Relaxed structures from a DFT study of Ni on In's site at the In core of the perfect 60° dislocation in InP (F-43m)

They can include metastable forms and reference structures, such as a clean host or a free molecule. Learned potentials proposed many of the starting structures, and made any amorphous part.

The defect in the dipole's cell (In287NiP288, charge -1, net moment 2 μB), relaxed in r2SCAN:
576
Lattice="19.6787 -20.5315 -0.9592 23.5939 20.5315 0.4259 0 0 16.707" pbc="T T T"
P 25.817 -0.453 -0.324
P 23.941 -3.841 -0.065
In 19.054 -2.975 -0.068
In 26.354 -2.979 -0.056
P 16.713 -3.883 0.039
P 21.714 -7.256 0.123
P 29.09 -7.188 0.133
In 24.12 -6.403 0.089
P 31.564 -3.568 0.088
P 21.504 -17.537 0.213
In 23.962 -16.662 0.204
P 24.133 -14.093 0.224
In 26.579 -13.258 0.228
P 26.641 -10.671 0.19
In 21.774 -9.818 0.2
In 29.076 -9.799 0.214
In 16.907 -6.422 0.208
In 31.515 -6.21 0.186
P 11.417 -0.633 0.237
In 16.768 -16.693 0.283
P 16.937 -14.136 0.343
In 19.332 -13.248 0.267
P 19.376 -10.69 0.263
In 14.62 -9.857 0.401
P 14.552 -7.325 0.41
In 34.175 -2.814 0.41
P 12.244 -10.725 0.539
In 12.061 -3.087 0.453
In 9.826 -6.621 0.644
P 42.115 -0.465 0.587
In 37.316 0.441 0.66
P 7.412 -7.34 0.769
P 9.802 -4.132 0.802
P 34.784 -0.304 0.804
P 37.963 2.946 0.792
In 5.352 -2.938 0.932
In 35.855 7.287 0.899
In 33.479 3.991 0.991
P 33.455 6.515 1.022
P 6.03 -0.45 1.142
In 1.295 0.462 1.107
P 31.14 3.07 1.083
In 31.02 10.673 1.112
In 8.564 0.382 1.164
P 9.208 2.897 1.193
In 28.67 7.341 1.185
P 28.621 9.868 1.211
In 11.792 3.608 1.277
P 11.772 6.256 1.253
P 26.316 6.417 1.305
In 14.187 7.215 1.317
P 14.206 9.832 1.254
P 21.484 9.813 1.34
In 16.641 10.687 1.323
In 23.884 10.69 1.308
P 23.949 13.248 1.345
P 16.719 13.271 1.327
In 26.343 14.148 1.299
P 16.858 2.956 1.442
In 26.467 3.869 1.363
P 19.114 6.392 1.38
In 21.521 7.251 1.369
In 19.168 14.101 1.364
P 19.393 16.661 1.432
P 26.539 16.698 1.395
In 21.848 17.546 1.438
P 14.923 -0.556 1.468
P 24.118 2.958 1.47
In 19.266 3.826 1.471
In 17.266 0.404 1.63
P 22.175 -0.461 1.721
P 29.534 -0.343 1.742
In 24.546 0.424 1.714
P 20.285 -3.851 2.04
In 22.668 -2.989 1.999
P 27.689 -3.788 2.063
In 15.501 -3.007 2.109
In 30.124 -2.85 2.115
P 25.379 -7.238 2.188
In 20.486 -6.403 2.205
In 27.803 -6.365 2.204
In 31.796 0.82 2.237
In 20.336 -16.665 2.306
P 20.517 -14.105 2.347
In 22.934 -13.234 2.313
P 22.991 -10.667 2.289
P 30.278 -10.719 2.314
In 25.413 -9.814 2.271
P 18.108 -7.283 2.296
P 32.729 -7.149 2.298
P 17.919 -17.576 2.353
In 15.778 -13.263 2.442
In 18.179 -9.833 2.355
In 35.195 -6.347 2.447
P 15.798 -10.717 2.477
In 13.361 -6.485 2.511
P 13.222 -3.963 2.52
P 35.377 -3.769 2.492
In 11.049 -9.919 2.643
In 37.895 -2.977 2.562
P 11.015 -7.409 2.714
P 38.518 -0.472 2.695
In 40.969 0.429 2.674
Ni 34.271 0.676 2.763
In 6.285 -6.448 2.875
In 8.772 -3.179 2.919
In 36.84 3.866 2.889
P 6.371 -3.912 3.001
P 34.506 2.906 3.026
P 36.987 6.405 2.972
In 29.96 4 3.14
In 32.265 7.351 3.11
P 2.431 -0.429 3.191
In 4.903 0.46 3.225
P 5.471 2.991 3.25
P 29.878 6.52 3.246
P 32.221 9.868 3.181
P 9.52 -0.735 3.284
In 7.983 3.795 3.277
P 8.102 6.382 3.28
In 10.567 7.191 3.329
In 27.448 10.72 3.311
In 13.004 10.76 3.326
In 13.557 0.257 3.432
P 13.137 2.841 3.388
P 27.669 2.999 3.448
P 15.451 6.373 3.422
In 25.119 7.275 3.396
P 17.858 9.818 3.416
P 25.068 9.826 3.389
In 20.281 10.67 3.429
P 20.36 13.235 3.449
P 27.48 13.259 3.374
In 22.777 14.113 3.441
In 15.554 3.784 3.498
In 22.905 3.838 3.544
P 22.737 6.394 3.46
In 17.873 7.24 3.459
P 23.003 16.669 3.518
In 25.423 17.587 3.494
P 20.521 2.968 3.578
In 28.146 0.484 3.724
P 18.548 -0.456 3.761
P 25.804 -0.461 3.824
In 20.924 0.424 3.774
P 23.939 -3.843 4.113
In 19.054 -2.975 4.108
In 26.353 -2.982 4.115
P 16.713 -3.882 4.216
P 21.714 -7.255 4.299
P 29.096 -7.18 4.308
In 24.12 -6.404 4.264
P 31.584 -3.547 4.251
P 21.505 -17.537 4.387
In 16.779 -16.685 4.445
In 23.963 -16.661 4.38
P 24.134 -14.092 4.4
In 26.581 -13.256 4.404
In 19.335 -13.245 4.44
P 19.377 -10.687 4.438
P 26.644 -10.668 4.366
In 21.775 -9.817 4.375
In 29.079 -9.793 4.388
In 16.907 -6.422 4.383
In 31.522 -6.193 4.359
P 11.418 -0.633 4.414
P 16.942 -14.131 4.518
In 34.202 -2.731 4.536
In 14.62 -9.856 4.575
P 14.552 -7.324 4.586
In 12.061 -3.087 4.63
P 12.242 -10.721 4.715
P 34.855 -0.205 4.712
In 9.825 -6.621 4.82
P 42.115 -0.463 4.753
In 37.369 0.444 4.774
P 7.411 -7.34 4.944
P 37.982 2.953 4.947
P 9.802 -4.132 4.979
In 5.352 -2.937 5.109
In 33.478 4.008 5.073
In 35.847 7.292 5.069
P 33.444 6.528 5.176
P 6.03 -0.45 5.318
In 8.564 0.383 5.341
In 1.295 0.463 5.28
P 31.095 3.193 5.258
In 28.672 7.333 5.343
In 31.02 10.673 5.284
P 9.209 2.898 5.37
P 11.773 6.258 5.43
P 14.207 9.834 5.429
P 28.622 9.862 5.382
In 11.793 3.609 5.454
In 26.468 3.867 5.525
P 26.318 6.415 5.479
In 14.188 7.217 5.494
In 21.522 7.251 5.545
P 21.485 9.813 5.517
In 16.641 10.69 5.497
In 23.885 10.69 5.484
P 23.949 13.247 5.522
P 16.72 13.276 5.492
In 19.17 14.104 5.539
In 26.344 14.149 5.475
P 14.923 -0.555 5.645
P 16.858 2.956 5.618
P 24.119 2.959 5.643
In 19.267 3.826 5.647
P 19.115 6.392 5.556
P 19.393 16.664 5.605
P 26.54 16.698 5.571
In 21.849 17.548 5.613
In 17.266 0.404 5.806
P 22.18 -0.458 5.894
P 29.329 -0.421 5.886
In 24.552 0.426 5.875
In 31.456 0.843 6.135
P 20.286 -3.847 6.217
P 27.684 -3.802 6.24
In 22.669 -2.986 6.175
In 15.501 -3.006 6.285
In 30.128 -2.886 6.276
In 25.412 -9.817 6.447
P 25.376 -7.244 6.365
In 20.49 -6.399 6.381
In 27.799 -6.376 6.379
P 17.922 -17.571 6.522
In 20.34 -16.664 6.48
P 20.518 -14.104 6.522
In 22.935 -13.235 6.488
P 22.99 -10.668 6.465
P 30.279 -10.717 6.49
In 18.188 -9.824 6.531
P 18.111 -7.276 6.472
P 32.731 -7.145 6.47
In 15.799 -13.238 6.616
In 35.195 -6.335 6.604
P 35.375 -3.747 6.631
P 15.807 -10.698 6.653
In 13.362 -6.483 6.687
P 13.222 -3.962 6.696
In 37.898 -2.974 6.736
In 11.048 -9.916 6.819
P 38.526 -0.467 6.847
In 40.981 0.433 6.843
P 11.015 -7.407 6.89
In 34.07 0.689 6.981
In 36.938 3.914 7.05
In 6.286 -6.447 7.051
In 8.772 -3.178 7.096
P 37.009 6.445 7.144
P 6.371 -3.911 7.178
P 34.545 3.174 7.197
In 32.265 7.351 7.275
P 2.432 -0.429 7.365
In 4.903 0.46 7.401
P 5.471 2.991 7.426
In 29.924 4.043 7.35
P 29.868 6.554 7.431
P 32.221 9.869 7.354
P 9.52 -0.734 7.462
In 7.983 3.796 7.453
P 8.102 6.383 7.456
In 10.568 7.192 7.505
In 27.449 10.719 7.482
In 13.005 10.761 7.501
P 27.481 13.258 7.549
In 13.557 0.258 7.609
P 13.137 2.842 7.565
P 27.65 3.008 7.631
P 15.451 6.373 7.599
P 22.738 6.394 7.636
In 17.875 7.241 7.635
In 25.121 7.275 7.571
P 17.859 9.819 7.589
P 25.069 9.826 7.565
In 20.282 10.67 7.606
P 20.36 13.235 7.625
In 22.778 14.114 7.618
In 15.555 3.785 7.675
In 22.905 3.838 7.718
P 23.003 16.671 7.694
In 25.424 17.587 7.671
P 20.521 2.969 7.754
P 18.55 -0.455 7.937
In 20.926 0.425 7.947
In 28.093 0.497 7.931
P 25.77 -0.469 8.009
P 23.938 -3.846 8.289
In 19.055 -2.973 8.285
In 26.351 -2.987 8.291
In 24.12 -6.406 8.441
P 16.713 -3.879 8.393
P 31.577 -3.563 8.436
P 26.642 -10.67 8.542
P 21.714 -7.256 8.476
P 29.092 -7.187 8.486
In 31.519 -6.214 8.538
P 21.507 -17.535 8.563
In 16.8 -16.684 8.624
In 23.965 -16.661 8.556
P 24.134 -14.092 8.576
In 26.58 -13.258 8.58
In 19.341 -13.243 8.617
P 19.379 -10.686 8.615
In 21.777 -9.817 8.552
In 29.078 -9.799 8.566
In 16.909 -6.418 8.56
P 11.417 -0.632 8.591
P 16.948 -14.128 8.693
In 34.207 -2.879 8.743
In 14.623 -9.849 8.753
P 14.553 -7.318 8.763
In 12.061 -3.085 8.807
P 12.245 -10.712 8.892
P 42.118 -0.46 8.927
In 9.827 -6.62 8.997
P 34.999 -0.409 9.039
In 37.467 0.435 8.966
P 7.413 -7.339 9.12
P 37.998 2.957 9.127
P 9.803 -4.131 9.155
In 35.858 7.302 9.247
In 5.351 -2.939 9.287
In 33.448 4.073 9.304
P 31.086 3.203 9.439
P 33.44 6.579 9.364
P 6.026 -0.45 9.497
In 8.561 0.382 9.518
In 1.298 0.464 9.456
P 9.207 2.897 9.547
In 28.662 7.353 9.53
In 31.021 10.674 9.459
In 11.792 3.608 9.63
P 11.772 6.257 9.606
P 14.207 9.834 9.604
P 28.62 9.877 9.563
In 26.454 3.873 9.713
P 19.117 6.394 9.733
P 26.314 6.419 9.659
In 14.187 7.216 9.67
In 21.524 7.251 9.723
P 21.486 9.814 9.694
In 16.641 10.693 9.667
In 23.887 10.69 9.662
P 23.949 13.248 9.7
P 16.715 13.28 9.658
In 19.167 14.103 9.714
In 26.345 14.146 9.652
P 26.538 16.697 9.749
P 14.927 -0.553 9.822
P 16.861 2.958 9.795
P 24.11 2.958 9.823
In 19.27 3.827 9.825
P 19.393 16.664 9.778
In 21.85 17.55 9.788
In 17.27 0.406 9.984
P 22.167 -0.462 10.075
P 29.322 -0.417 10.069
In 24.533 0.425 10.062
P 20.285 -3.849 10.394
P 27.683 -3.801 10.418
In 22.668 -2.989 10.352
In 31.424 0.868 10.352
P 25.376 -7.244 10.542
In 15.502 -3.004 10.463
In 30.126 -2.889 10.464
P 22.991 -10.667 10.643
In 25.413 -9.818 10.624
P 18.111 -7.276 10.649
In 20.489 -6.4 10.558
In 27.799 -6.378 10.557
P 17.932 -17.571 10.704
In 20.348 -16.662 10.659
P 20.521 -14.103 10.7
In 22.937 -13.234 10.666
P 30.276 -10.723 10.668
In 18.189 -9.824 10.708
P 32.728 -7.159 10.651
In 15.803 -13.238 10.793
P 15.808 -10.698 10.829
In 35.201 -6.383 10.797
P 35.388 -3.808 10.843
In 13.363 -6.48 10.866
P 13.223 -3.959 10.874
In 37.903 -2.99 10.917
In 11.052 -9.911 10.997
P 38.562 -0.486 11.049
In 41.007 0.431 11.031
P 11.017 -7.403 11.068
In 6.288 -6.452 11.23
In 34.044 0.683 11.167
In 36.946 3.917 11.229
In 8.773 -3.179 11.273
P 37.011 6.446 11.321
P 6.372 -3.915 11.355
P 34.554 3.164 11.367
P 2.421 -0.426 11.548
In 29.914 4.058 11.539
In 32.259 7.375 11.47
P 32.22 9.888 11.538
P 9.52 -0.735 11.637
In 4.896 0.46 11.58
P 5.467 2.99 11.605
In 7.98 3.794 11.631
P 8.1 6.38 11.634
P 29.865 6.566 11.61
P 13.137 2.842 11.741
In 10.566 7.187 11.682
P 25.07 9.826 11.744
In 27.45 10.719 11.669
In 13.002 10.75 11.679
P 27.482 13.258 11.729
In 13.557 0.257 11.785
P 27.647 3.01 11.811
P 15.451 6.374 11.775
P 22.74 6.394 11.816
In 17.873 7.244 11.81
In 25.122 7.275 11.755
P 17.856 9.823 11.764
In 20.28 10.673 11.782
P 20.356 13.239 11.802
In 22.775 14.116 11.795
In 25.421 17.588 11.848
P 20.524 2.969 11.935
In 15.555 3.785 11.851
In 22.908 3.838 11.905
P 22.998 16.674 11.873
P 18.552 -0.454 12.118
In 20.929 0.425 12.134
In 28.083 0.498 12.125
P 25.763 -0.471 12.188
P 23.936 -3.846 12.466
In 19.055 -2.973 12.462
In 26.35 -2.988 12.472
In 24.119 -6.407 12.619
P 16.714 -3.88 12.57
P 31.575 -3.566 12.616
P 21.501 -17.536 12.747
In 23.961 -16.662 12.736
P 26.641 -10.672 12.72
In 21.777 -9.817 12.73
In 29.077 -9.801 12.744
P 21.713 -7.256 12.653
P 29.09 -7.189 12.664
In 16.909 -6.419 12.738
In 31.518 -6.219 12.717
In 16.801 -16.685 12.803
P 24.132 -14.093 12.755
In 26.579 -13.259 12.758
In 19.341 -13.244 12.795
P 19.378 -10.686 12.792
P 11.418 -0.632 12.767
P 16.948 -14.129 12.871
In 14.623 -9.851 12.93
P 14.553 -7.32 12.94
In 34.205 -2.892 12.929
In 12.061 -3.085 12.984
P 12.246 -10.716 13.069
P 42.103 -0.459 13.132
In 37.468 0.432 13.146
In 9.827 -6.621 13.175
P 35.006 -0.423 13.202
P 7.413 -7.341 13.302
P 9.802 -4.131 13.333
P 38 2.954 13.302
In 35.858 7.298 13.427
In 5.352 -2.939 13.462
In 33.448 4.06 13.482
P 33.442 6.568 13.541
In 1.288 0.464 13.645
P 31.086 3.195 13.607
In 31.022 10.671 13.65
P 6.027 -0.45 13.671
In 8.562 0.382 13.694
P 9.207 2.896 13.724
In 28.671 7.34 13.725
P 28.623 9.867 13.746
In 11.792 3.607 13.807
P 11.772 6.255 13.783
P 26.318 6.416 13.841
In 14.187 7.213 13.847
P 14.206 9.83 13.783
In 23.884 10.691 13.837
In 26.343 14.148 13.829
In 26.47 3.869 13.909
P 19.114 6.395 13.909
In 21.521 7.251 13.899
P 21.484 9.814 13.869
In 16.642 10.684 13.852
P 23.948 13.249 13.874
P 16.718 13.269 13.857
In 19.166 14.102 13.897
P 26.539 16.699 13.924
P 14.924 -0.556 13.999
P 16.858 2.957 13.972
P 24.122 2.958 14.006
In 19.267 3.827 14.002
P 19.388 16.664 13.969
In 21.846 17.55 13.971
In 17.266 0.405 14.161
P 22.185 -0.456 14.259
P 29.315 -0.422 14.25
In 24.559 0.427 14.261
In 22.669 -2.986 14.53
In 31.427 0.85 14.51
P 20.286 -3.847 14.571
P 27.68 -3.803 14.595
In 15.502 -3.006 14.64
In 30.124 -2.89 14.647
P 25.373 -7.245 14.719
In 20.49 -6.399 14.736
In 27.796 -6.378 14.735
In 20.333 -16.666 14.841
In 22.932 -13.236 14.844
P 22.988 -10.669 14.82
P 30.276 -10.722 14.845
In 25.41 -9.819 14.802
P 18.111 -7.277 14.826
P 32.727 -7.157 14.831
P 17.912 -17.574 14.892
P 20.515 -14.106 14.88
In 18.188 -9.825 14.885
In 15.799 -13.241 14.97
P 15.807 -10.701 15.007
In 13.362 -6.484 15.043
In 35.195 -6.366 14.986
P 35.371 -3.786 15.046
P 13.222 -3.962 15.051
In 37.888 -2.978 15.101
In 11.05 -9.918 15.175
P 11.016 -7.409 15.245
In 40.957 0.431 15.23
P 38.49 -0.466 15.273
In 34.038 0.666 15.323
In 6.285 -6.447 15.407
In 8.772 -3.179 15.45
In 36.943 3.908 15.409
P 6.37 -3.911 15.532
P 34.556 3.148 15.538
P 37.011 6.439 15.498
P 2.431 -0.429 15.724
In 32.273 7.344 15.664
P 32.225 9.863 15.72
P 9.52 -0.735 15.814
In 4.902 0.459 15.756
P 5.47 2.99 15.781
In 7.982 3.794 15.807
In 29.963 4.019 15.753
P 8.101 6.381 15.811
P 29.879 6.535 15.797
In 27.447 10.721 15.844
P 13.136 2.841 15.918
In 10.566 7.188 15.859
In 25.119 7.276 15.93
P 17.858 9.817 15.947
P 25.068 9.828 15.92
In 13.003 10.752 15.857
P 27.48 13.26 15.905
In 13.557 0.257 15.962
P 27.675 2.999 15.997
In 15.554 3.784 16.029
P 15.45 6.372 15.953
P 22.737 6.395 15.991
In 17.873 7.24 15.989
In 20.281 10.669 15.959
P 20.359 13.235 15.98
In 22.777 14.114 15.971
P 23.002 16.67 16.048
In 25.423 17.587 16.025
P 20.521 2.969 16.109
In 22.905 3.838 16.079
P 18.549 -0.456 16.292
In 20.924 0.425 16.307
In 28.166 0.493 16.364
